First-principles data

Calculations on the reaction Ir(MeCp)(cod)* → Ir(cyclo[C(CH2)CHCHCHCH])(cod)* + H* on Ir(111) precovered with 1.2 (MeCp) per nm² (1.61 nm² cell, cod: 1,5-cyclooctadiene) with r2SCAN+rVV10//rev-vdW-DF2 (remark: the same calculation in rev-vdW-DF2 missed its lab check on clean surfaces' barriers; it binds differently on the clean surface) yield a TS energy shift, covered minus clean surface, gas-referenced of 0.44 eV.

Calculations on the gas-phase dissociation SiHBr⁺ → SiBr⁺ + H with ωB97M-V//ωB97X-D3(BJ) (remark: not checked against measurements) yield a reaction energy for dissociation at 0 K of 1.21 eV.

With ωB97M-V//ωB97X-D3(BJ), we obtain for the gas-phase oxidative addition MoCp2 + NH3 → MoH(NH2)Cp2 (remark: this method missed its lab check on activation energies) a Δ‡H at 298 K (singlet PES, referenced to separated reactants) of 74.7 kJ/mol.

Calculations on the etch step HF(g) → F (on 3 Ru) + H (on 3 Ru) (HF breaking its H-F bond) on bare ruthenium (0001) facet (1.01 nm² cell) with rev-vdW-DF2//r2SCAN+rVV10 (remark: not checked against measurements) yield a reactant adsorption energy before reaction (negative means binding) of -0.20 eV and a reaction energy referenced to the separated reactants of -0.90 eV.

With PBE0-D3(BJ)//ωB97X-D3(BJ), we obtain for the gas-phase dissociative electron attachment e⁻ + Mo(OMe) → Mo + OCH3⁻ (remark: not checked against measurements) a reaction threshold energy from thermochemistry at 0 K of 1.50 eV.

With PBE0-D3(BJ)/SMD//B3LYP-D4 with no outer waters, we obtain for the aqueous conversion of [Fe(CN)3(H2O)3]⁻ (octahedral, quintet, ligand bound by 3 C) to [Fe(CN)3(H2O)2]⁻ (trigonal bipyramidal, quintet, ligand bound by 3 C) (balanced by liquid water; ligand, in any protonation state: cyanide) (remark: not checked against measurements; a species may have a lower form) a standard Gibbs free energy change at 25 °C of -14.1 kJ/mol.

With hybrid DFT (HSE06), we obtain for an Al substitutional adjacent to a Ga substitutional (Al_Si–Ga_Si) in Si (silicon) (in its lowest form at each charge) a ΔE^f (q = 0, hydrostatic, ΔV/V_0 = -1.5%) of 99 meV, a ΔE^f (q = 0, hydrostatic, ΔV/V_0 = +1.5%) of -102 meV, a formation energy shift for q = 0 under -2% in-plane biaxial strain on (001), energetically preferred orientation of 93 meV, a formation energy shift for q = 0 under +2% in-plane biaxial strain on (001), energetically preferred orientation of -215 meV, an E_form(ε = -1%) − E_form(ε = 0), uniaxial σ ∥ [110], q = 0, lowest-energy orientation of -18 meV and an E_form(ε = +1%) − E_form(ε = 0), uniaxial σ ∥ [110], q = 0, lowest-energy orientation of -80 meV.

With r2SCAN with HSE06 band edges, we obtain for Ti replacing B (Ti_B) in Al7BN8 [Cm] (an ordered alloy, in the growth that favours it most, with chemical potentials relative to the elements of -1.89 eV for Ti and -0.74 eV for B) (remark: the host itself is unstable; the chemical potentials are unsure; not converged with the cell's size; not checked against measurements) a defect formation energy at the valence band maximum (q = +1) of -3.97 eV, a defect formation energy at the valence band maximum (q = 0) of -0.53 eV, a defect formation energy at the valence band maximum (q = -1) of 3.90 eV and a defect formation energy E^f for a mid-gap Fermi level of -1.42 eV.

Calculations on Zr-doped rocksalt Al0.75Sc0.25N with Zr on 12.5% of cation sites and charge-compensating cation vacancies on 4.17% (stress-free, one quasi-random Al28Sc12Zr6N48 cell) with DFT (LDA) (remark: the same calculation in r2SCAN+rVV10 missed its lab check) yield an energy relative to the wurtzite phase of -17.8 meV per formula unit.

With rev-vdW-DF2, we obtain for the reaction Mo(CH3NCH2)(N(CH3)2)* → Mo(N(CH3)2)* + CH3NCH2* on Mo(321) (remark: this method puts whole depositions too far uphill) a reaction energy E_rxn, non-interacting separate adsorbates of 0.14 eV.

With r2SCAN+rVV10 on r2SCAN geometries, we obtain for Y interstitial in hydrogenated amorphous silicon nitride (a-SiN:H, 20 at.% H) (mean over cells' lowest sites) (remark: not checked against measurements; the glass is a bond-switching model; the guest binds to a flaw of the glass in some cells) a transition level ε(+/0) measured from the VBM of 3.31 eV.

Calculations on wurtzite GaN with Ca on 6.25% of the cation sites and compensating vacancies on 2.08% of the N sites (stress-free, one quasi-random Ga45Ca3N47 cell) with DFT (PBEsol) (remark: not checked against measurements) yield a kt² of 3.1 %.